DFT results

SCAN gives GeHf2O8Si (Immm, #71) (remark: doubtful: it includes the strain energy of another functional's geometry) an energy of mixing from HfSiO4 and HfGeO4 in the Cmmm structure of 0.561 meV/atom.